Task: estimate the r2SCAN with the coupling to phonons result for BaPtAl3 (I4mm).
Answer: Sommerfeld coefficient γ in r2SCAN 8.54 mJ/(mol K²)

Task: estimate the r2SCAN with the coupling to phonons result for RhH2 (Fm-3m).
Answer: Sommerfeld coefficient γ in r2SCAN 2.37 mJ/(mol K²)

Task: estimate the r2SCAN with the coupling to phonons result for SrZnAl3 (I4mm).
Answer: Sommerfeld coefficient γ in r2SCAN 3.96 mJ/(mol K²)

Q: What does r2SCAN with the coupling to phonons give for fluorite-type ScH2 (Fm-3m)?
A: The Sommerfeld coefficient γ in r2SCAN is 2.07 mJ/(mol K²).